Calculated properties

crystal, space group, functional, remark, electron effective mass [m_e]
Li2AgCu2Cl5, C2/m, PBE, -, 0.38
In2SeS, C2/m, PBE+D3(BJ), -, 0.24
La4ScAlLu2O12, Cm, PBE, -, 2.59
La2ScAlO6, R-3, PBEsol, doubtful, 2.34